DFT results

Compound; Space group; System; Functional; Remark; Result
polar orthorhombic (space group No. 29) Hf0.5Zr0.5O2 co-substituted with Gd (6.25% of cation sites) and Si (3.12% of cation sites) plus compensating O-site vacancies (1.56% of O sites); -; no applied stress, Zr15Hf14Gd2SiO63 quasirandom supercell (one configuration), homogeneous reversal via polar-spacer layer interchange; PBEsol; "the same calculation in r2SCAN+rVV10 missed its lab check; includes an atom's hop to another site; real films switch at far lower fields"; "intrinsic coercive field from max. dE/dP along the path, forward switching 6.7 MV/cm; homogeneous-switching coercive field from the path's steepest slope, backward 4.8 MV/cm"
clean α-Al2O3(0001) slab; -; "F atom (bonded to W, and to Al of the surface; F-W 2.22 Å, F-surface Al 1.75 Å) of intact adsorbed WF6, surface coverage 0.73 nm⁻²"; PBEsol ΔSCF on r2SCAN+rVV10 geometries; "not checked against measurements; partly dissociated, with a bond stretched by over 18%; at best metastable, as a reacted form is lower; a bond of the surface opens"; chemical shift ΔEb of the fluorine 1s binding energy relative to fluorine bonded to tungsten in WF6 vapour -2.11 eV
glassy Ga2O3; -; "Ga atom (bonded to 4 O and 1 H; to 4 O without the defect; 1.85 Å from the defect) at interstitial H (charge -1; as H on metal; nearest metals Ga at 1.6 Å, Ga at 1.9 Å, Ga at 2.8 Å, Ga at 2.9 Å and Ga at 2.9 Å)"; r2SCAN; "not checked against measurements; a learned potential made the glass; usually not the lowest form at this charge; without the cell's charged background, about 0.2 eV higher per unit of positive charge; with the core hole its sign may differ"; "Ga 1s XPS binding energy shift (initial-state approximation) referenced to the mean of all Ga sites in the defect-free film 0.08 eV; Ga 1s BE shift (initial state only, same atom, defective minus pristine) 0.04 eV"
H adatom on the Rh(111) surface with an initial CH areal density of 4.0 nm⁻²; -; slab area 1.01 × 10⁻¹⁴ cm² per cell; rev-vdW-DF2; this method missed its lab check on clean surfaces; "H2(g)-referenced formation energy -0.48 eV; coverage-induced change in adsorption energy from the clean surface (positive if weaker) 0.04 eV"
the gas-phase dissociation SiF4(py)⁺ (in loosely held pieces) → SiF4 + pyridine⁺; -; py: pyridine; ωB97M-V//ωB97X-D3(BJ); not checked against measurements; dissociation energy at 0 K 0.13 eV
the gas-phase reaction TaBr5 → TaBr4 + Br; -; -; r2SCAN-D4//PBE0-D3(BJ); not checked against measurements; ΔHr(T = 298 K) 284.0 kJ mol⁻¹
I⁻ + SiCl2I⁺ ion-pair channel of gas-phase SiCl2I2 under electron impact; -; -; B2GP-PLYP-D3(BJ)//ωB97X-D3(BJ); not checked against measurements; minimum energy thermochemically required for the reaction at 0 K 7.62 eV
substitutional Al on Ni sites at the Σ3 (111)[1-10] STGB in CsCl-structured NiAl; -; boundary loaded with 7.04 solute atoms per nm²; PBEsol + Landauer transport; "the same calculation in r2SCAN missed its lab check on pure metals' clean boundaries; may not be converged"; "additional specific resistance due to the solute 0.663 fΩ m²; areal resistance 1.34 fΩ m²; ⟨R⟩, average electron reflection probability 59.3 %; ballistic Landauer conductance per unit area 0.4416 ×10¹⁵ S/m²"
aqueous cleavage of the Si-Si bond of Si(OSiH3)3-SiH3 (a cluster model of silicon under its native oxide) by HF; -; 3 additional explicit water molecules, 1 M etchant, associative mechanism; ωB97M-V/SMD//B3LYP-D4; this method missed its lab check; "ΔE‡_elec(gas) contribution to ΔG‡ (25 °C) 116.6 kJ mol⁻¹; continuum solvation contribution to the Gibbs energy of activation at 25 °C -82.5 kJ mol⁻¹; ΔZPE‡ at 25 °C 6.7 kJ mol⁻¹; thermal enthalpy correction to ΔG‡ (excluding ZPE) at 25 °C -1.9 kJ mol⁻¹; entropy correction (-TΔS) to the Gibbs activation energy at 25 °C 61.0 kJ mol⁻¹"
interstitial hydrogen near the Si4O5N2/Si(001) heterointerface; -; 0.9 Å into Si from interface 1, 1 N bond(s) at q = +1, 1 Si bond(s) at q = -1; HSE06; one site in one model; "net spin polarization N↑ − N↓ in charge state -1 0.00 μ_B; d(H–Si), shortest bond of the H atom, q = -1 1.518 Å; IAO charge of the H atom, charge state -1 -0.19 e"
Si2N2O (disilicon dinitride oxide); Cmc2_1; silicon–nitrogen divacancy (VSi–VN), charge 0, spin 1/2, about C1 symmetry, nucleus: O with 2 Si at 1.63 Å, 2.62 Å from the atom with the most spin; r2SCAN on HSE06 geometries; in a test radical the isotropic part was over 25% off the all-electron value; "¹⁷O isotropic hyperfine coupling constant -8.56 MHz; ¹⁷O dipolar hyperfine coupling T (A∥ = a_iso + 2T) -8.88 MHz"
InGaZnO4 (amorphous, low density, 5.53 g/cm³); -; "Zn atom (bonded to 4 O; 3.56 Å from the defect) at interstitial H (charge -1; as H on metal; nearest metals Ga at 1.5 Å, Ga at 2.5 Å, Ga at 2.6 Å, Zn at 3.2 Å and Ga at 3.4 Å)"; r2SCAN; "such values missed their lab check; a learned potential made the glass; usually not the lowest form at this charge; includes a lasting rearrangement of the glass"; "⁶⁷Zn quadrupole coupling constant (C_Q) -19.0 MHz; EFG asymmetry parameter η 0.85"